{"compound": "HfGe₂TiO₈", "space_group": "C222", "method": "DFT (PBE)", "ρ [g/cm3]": 5.763, "avg. NN distance rNN [angstrom]": 1.937, "a [angstrom]": 5.360, "b-axis lattice constant [angstrom]": 10.01, "lattice parameter c [angstrom]": 5.365, "mean nearest-neighbour (NN) distance of germanium for a coordination number of 6 [angstrom]": 1.933}
{"compound": "AlN", "method": "HSE03", "theoretical energy band gap [eV]": 5.16, "measured": "band gap 6.28 eV (hexagonal, 0 K)"}
{"compound": "Zr₄CN₃(010) surface", "space_group": "C2/m", "system": "thickness t = 8.0 Å", "method": "DFT (PBEsol)", "specific surface energy [J/m2]": 2.93}
{"compound": "Al₂PAs", "space_group": "P3m1", "method": "GFN1-xTB (tight binding)", "volume [Å^3/atom]": 21.4}
{"compound": "LaLuO₃(11-20) surface", "space_group": "P3m1", "system": "thickness t = 7.5 Å", "method": "DFT (PBE)", "avg. NN distance rNN [angstrom]": 2.166, "distance between the top and bottom atomic planes of the slab [angstrom]": 6.011, "minimum distance between any two atoms [angstrom]": 2.090}
{"compound": "PdSn₄", "system": "slab cut parallel to the (110) plane, slab thickness of about 8 Å", "method": "DFT (PBEsol)", "work function [eV]": 4.27}
{"compound": "Ge₂Si₃", "space_group": "P-1", "system": "neutral V_Si center (site 3 of 3), germanium-rich, 30 atoms/cell", "method": "SevenNet-0 (machine-learned potential)", "formation energy [eV]": 1.83}
{"compound": "ZrGeSb", "space_group": "P4/nmm", "system": "neutral V_Zr center, 24 atoms/cell", "method": "DFT-LDA", "electronic DOS in a window of about ±0.4 eV centered on the Fermi energy [states/eV per atom]": 0.454}
{"compound": "MnSb₂Se₄", "space_group": "P-1", "system": "neutral V_Mn center (site 2 of 2), 28 atoms/cell", "method": "DFT-LDA", "remark": "not the ground state", "electronic DOS in a window of about ±0.4 eV centered on the Fermi energy [states/eV per atom]": 0.266, "total spin moment per cell [μ_B]": 13, "largest single-site spin moment (m_max) [μ_B]": 4.431}
{"compound": "NiRu(101) surface", "space_group": "P4/mmm", "system": "thickness t = 17.0 Å", "method": "AM05", "electronic DOS in a window of about ±0.2 eV centered on the Fermi energy [states/eV per atom]": 1.497}
{"compound": "BaSr₃Mg₂P₃Cl₃", "space_group": "Cm", "method": "DFT (PBE)", "hole conductivity effective mass (directional harmonic mean) [m₀]": 1.077}
{"compound": "BaSr3Ca2Mo2O12", "space_group": "P-4m2", "method": "TASK", "remark": "doubtful: the result may have an error that comes from the set-up or the analysis", "effective mass of electrons [m₀]": 1.05}